Calculated properties

low-density amorphous InGaZnO4 (4.75 g/cm³), O atom (bonded to 1 Ga and 2 Zn at 1.87 to 1.98 Å), quenched sample no. 4, free of defects by LAK on r2SCAN geometries (remark: such values missed their lab check; a learned potential made the glass) → ¹⁷O QCC (C_Q) 4.05 MHz